Relaxed structures from a DFT study of the gas-phase oxidative addition Rh(C2H4)2(acac) + HI → RhH(C2H4)2(acac)I; acac: acetylacetonate

They can include metastable forms and fragments. Learned potentials proposed many of the starting structures.

A free molecule (9 C, 16 H, 1 I, 2 O and 1 Rh atoms, singlet), relaxed in ωB97X-D3(BJ):
29
pbc="F F F"
Rh 0.729 0.573 -0.901
C 2.139 2.083 -0.267
H 3.099 1.857 -0.74
H 2.104 2.085 0.825
C 1.14 2.71 -0.99
H 0.309 3.196 -0.47
H 1.303 2.988 -2.034
C 2.534 -1.148 -0.16
H 3.469 -0.623 -0.373
H 2.245 -1.931 -0.865
C 1.809 -0.889 0.944
H 2.124 -0.145 1.68
H 0.907 -1.462 1.18
C -2.03 -2.719 -1.087
H -1.286 -3.529 -1.135
H -2.385 -2.544 -2.114
H -2.873 -3.028 -0.456
C -1.358 -1.462 -0.588
O -0.345 -1.111 -1.267
C -1.884 -0.809 0.545
H -2.769 -1.255 0.999
C -1.393 0.367 1.141
C -2.102 0.93 2.352
H -1.384 1.013 3.182
H -2.453 1.947 2.118
H -2.954 0.314 2.665
O -0.378 1.035 0.771
H -0.256 1.302 -1.773
I 1.937 0.255 -3.184
